DFT results

We ran r2SCAN+rVV10, without spin-orbit coupling, at 300 K on In₂AlN₃ (Cmc2₁) and found that its density-of-states mass of the electrons is 0.16 mₑ and its density-of-states mass of the holes is 2.42 mₑ.
We ran r2SCAN, without spin-orbit coupling, at 300 K on MgHgSe₂ (I4̄2d) and found that its density-of-states mass of the electrons is 0.14 mₑ and its density-of-states mass of the holes is 1.73 mₑ.
We ran r2SCAN, without spin-orbit coupling, at 300 K on CdGeN2 (Pna21) and found that its density-of-states mass of the electrons is 0.16 mₑ and its density-of-states mass of the holes is 4.74 mₑ.
We ran r2SCAN+rVV10, without spin-orbit coupling, at 300 K on InGa₂N₃ (Cmc2₁) and found that its density-of-states mass of the electrons is 0.14 mₑ and its density-of-states mass of the holes is 2.30 mₑ.